Computed values

- amorphous InGaZnO4, Zn atom (neighbours O at 1.91, 2.06, 2.06 and 2.22 Å; H at 1.61 Å; nearest metal In at 2.94 Å; 1.61 Å from the defect) at interstitial H (charge 0; as H on metal; nearest metals Zn at 1.6 Å, In at 2.0 Å, Zn at 2.5 Å, Zn at 2.7 Å and Ga at 3.0 Å): HSE06 on r²SCAN geometries (remark: a learned potential made the glass; the structure isn't a minimum in HSE06; this form is never the stable one in HSE06) local s spin magnetization inside the PAW sphere -0.001 electrons, spin-up minus spin-down p occupancy of the atom's PAW sphere -0.003 electrons, spin-up minus spin-down d occupation in the atom's PAW sphere 0.088 electrons